Q: What does HSE06 with independent particles give for SrZnO$_2$ (space group Pnma)?
A: The Abbe value based on the HSE06 electronic structure is 32.9, the HSE06 high-frequency dielectric constant in the independent-particle approximation is 3.45 and the HSE06 absorption coefficient at 193 nm is 18.46 per μm.

Task: estimate the DFT (r2SCAN) result for Y$_4$Ga$_3$Sn (space group Imm2) (remark: the magnetic order is undecided).
Answer: largest atomic magnetic moment 0.08 Bohr magnetons, spontaneous magnetization 0.01 T, absolute value of the spin polarization at E$_F$ 1 % and energy change from FM to the most stable non-FM ordering 7 meV per magnetic atom

Q: What does DFT (r2SCAN) give for Gd$_2$ZrO$_5$(110) (space group Pnma)?
A: The surface formation energy is 1.03 J m-2.

Task: estimate the DFT (r2SCAN) result for Cu2AlS3 (space group Cc).
Answer: formation energy -0.75 eV/atom

Task: estimate the r2SCAN+rVV10 result for the (031) surface of Ni5ZnAl2 (space group Pbam) (no spin).
Answer: surface formation energy 2.47 J m-2

Q: What does the Bethe-Salpeter equation for an X-ray absorption spectrum (on r2SCAN's bands) give for Ba$_2$YBiO$_6$ (space group Fm$\bar{3}$m)?
A: The O K-edge XANES first-peak cross section (BSE) is 1.53 Mb.

Task: estimate the DFT (r2SCAN) result for Nd$_3$Co$_{13}$B$_2$ (space group P6/mmm).
Answer: D$_{calc}$ 8.48 g/cm³, ΔE vs. competing phases 66 meV per atom and total density of states (TDOS) at E$_F$ 0.89 per eV per atom

Task: estimate the r2SCAN+rVV10 result for Zn$_4$TeS$_3$ (space group R3m).
Answer: r2SCAN Boltzmann-transport lattice thermal conductivity κ$_l$ along the best-conducting direction at 300 K 12.79 W/mK